Simulation summary

| formula | space group | system | theory | remark | result |
|---|---|---|---|---|---|
| TiS₂I₂ | - | Cl substituting for S (ClS) (site 1 of 2) in a sheet, 1 out of 12 | DFT (r2SCAN) | - | substitutional energy 0.25 eV |
| monoclinic MnRuBi₂P₂ | Pm | - | DFT (r2SCAN) | doubtful | mixing energy relative to MnRuP₄ and MnRuBi₄ in the P2/m structure 70.58 meV per atom |
| (112̄0) trigonal Mn₂SnF₆ surface | P3̄1m | 8.3 Å thick | DFT (r2SCAN) | - | magnetic moment 1.11 Bohr magnetons per atom |
| (100) tetragonal BaZn₂InSn surface | P4/nmm | 9.3 Å thick | v2-sregTM | doubtful | electronic DOS in a window of about ±0.2 eV centered on the Fermi energy 0.404 states/eV per atom |
| monoclinic ScAsS₃ | P2₁/m | - | rVV10 | - | E_f -1.15 eV atom⁻¹ |
| Y5ZrSb6 | C2/m | (010) surface, 6.4 Å film | r2SCAN+SOC | - | work function 3.51 eV |
| Mo2Re2S5Te3 | Pm | - | r2SCAN+rVV10+SOC | doubtful: it includes the strain energy of another functional's geometry | E_f -0.48 eV atom⁻¹ |
| (112̄0) trigonal SrYZn₂Ga₂ surface | P3̄m1 | 4.4 Å thick | r2SCAN+SOC | doubtful | electronic DOS in a window of about ±0.2 eV centered on the Fermi energy 0.621 states/eV per atom |
| (110) rutile VO₂ surface | P4₂/mnm | 6.4 Å thick | hybrid DFT (HSE06) | - | largest local spin magnetic moment μ_spin 0.876 μB |
| (101̄0) hexagonal ScNi₂Sb surface | P6₃/mmc | 10.9 Å thick | DFT-LDA | - | work function 3.70 eV |
| (100) tetragonal YRh₂Zn₄ surface | P4₂/mnm | 14.7 Å thick | hybrid DFT (HSE06) | doubtful: it includes the strain energy of another functional's geometry | E_surf 1.51 J/m2 |
| triclinic TlHSnF₆ | P1 | In substituting for Sn (InSn), 1 out of 4 | DFT (PBEsol) | - | ⟨d⟩ from the doped site to its 6 NNs 2.104 angstrom; change in average atomic volume 4.088 % |
| Ba4ZnAl | P4/mmm | neutral Zn vacancy, 24-atom cell, from the pure elements | hybrid DFT (HSE06) | doubtful: it includes the strain energy of another functional's geometry | E_form 0.91 eV |
| tetragonal FePt₂Ni | P4/mmm | Cd substituting for Fe (CdFe), 1 out of 8 | DFT (PBEsol) | - | electronic DOS in a window of about ±0.4 eV centered on the Fermi energy 0.864 states/eV per atom; DOS spin polarization near EF -45.17 %; M_tot per cell 33.85 μB; largest local spin magnetic moment μ_spin 3.192 μB |
| orthorhombic Pb₄Mg₂Ge₂SeS₇ | Fmm2 | - | LMBJ | doubtful | hole effective mass (harmonic mean over directions) 0.187 m0 |
| ZrCu2Sn | P63/mmc | (10-10) surface, 3.7 Å film | r2SCAN+SOC | - | work function 3.72 eV |